Formula  System  Method  Remark  Result
the aqueous cleavage of the Ga-N bond of GaF2(H2O)-NHGa(OH)2(H2O) (a cluster model of GaN) by HF with H3O⁺  3 further explicit waters, etchant at 1 mol/L, its parts already together, a path on which the metal first binds the new group  ωB97M-V/SMD//B3LYP-D4  this method missed its lab check; includes the metal's uptake of water; the metal may hold too few waters; forms with a further bridge, which can be much lower, were left out  complexation free energy at 25 °C (reactant complex minus separated reactants) -45.1 kJ/mol; first transition-state free energy with respect to infinitely separated reactants (gallium–fluorine bond formation and hydrogen transfer, 25 °C) -41.2 kJ/mol; Gibbs energy with respect to the infinitely separated reactants of the intermediate with the bond intact and a new group other than water coordinated to the metal at 25 °C -58.7 kJ/mol; free-energy change from the separated reactants to the second transition state (Ga–N bond scission accompanied by hydrogen transfer) at 25 °C 2.0 kJ/mol; product-complex free energy at 25 °C, referenced to the free reactants -91.1 kJ/mol
SiF3-SiH2SiH3 + HO2⁻ reaction in water (Si–Si bond oxidation, silicon cluster model)  3 further explicit waters, etchant at 1 mol/L, multistep oxidation  PBE0-D3(BJ)/SMD//B3LYP-D4  this method missed its lab check  complexation free energy at 25 °C (reactant complex minus separated reactants) 21.6 kJ/mol; free energy of intermediate 1 (adduct) at 25 °C with respect to the separated reactants -62.7 kJ/mol; ΔG(TS2) vs. separated reactants (Si–O formation, 3 H transfers, 25 °C) -0.9 kJ/mol; Gibbs free energy of the second intermediate (adduct) relative to the separated reactants at 25 °C -27.0 kJ/mol; TS3 free energy vs. free reactants (Si-O bond rupture, 25 °C) -26.8 kJ/mol; relative Gibbs energy of intermediate 3 (adduct, 25 °C, separated reactants = 0) -57.5 kJ/mol
the aqueous oxidation of the Si-Si bond of SiH2(NH2)-SiH3 (a cluster model of silicon-rich nitride) by H2O2  3 further explicit waters, etchant at 1 mol/L, multistep oxidation  DLPNO-CCSD(T)/CBS//B3LYP-D4 plus ωB97M-V/SMD solvation  this method missed its lab check  complexation free energy at 25 °C (reactant complex minus separated reactants) 23.0 kJ/mol; Gibbs energy at 25 °C of intermediate 1 (bond not yet cleaved) with respect to the infinitely separated reactants 57.5 kJ/mol; relative free energy of the second TS (reference: separated reactants), new Si–O bond forming as an Si–O bond breaks, 25 °C 69.7 kJ/mol; Gibbs free energy of the second intermediate (adduct) relative to the separated reactants at 25 °C -11.4 kJ/mol; Gibbs energy of the third transition state relative to the separated reactants (2 Si-O bonds form, Si-Si breaks and O-O breaks, 25 °C) 38.4 kJ/mol; product-complex free energy at 25 °C, referenced to the free reactants -550.9 kJ/mol
wet-etch step in which aqueous H2F3⁻ breaks the Si-N bond of the SiCN cluster model Si(CH3)(NH2)2-NHSiH3  3 further explicit waters, etchant at 1 mol/L, associative path  LC-ωPBE-D3(BJ)/SMD//B3LYP-D4  this method missed its lab check  complexation free energy at 25 °C (reactant complex minus separated reactants) -11.0 kJ/mol; free energy of the Si–F bond-forming transition state TS1 relative to the isolated reactants at 25 °C 15.7 kJ/mol; free energy of intermediate 1 (adduct) at 25 °C with respect to the separated reactants -34.0 kJ/mol; ΔG(separated reactants → TS2) at 25 °C with 2 H transfers in TS2 -23.1 kJ/mol; Gibbs free energy of the second intermediate (adduct) relative to the separated reactants at 25 °C -44.6 kJ/mol; Gibbs free energy of TS3 (Si-F bond formation) relative to the separated reactants at 25 °C -5.1 kJ/mol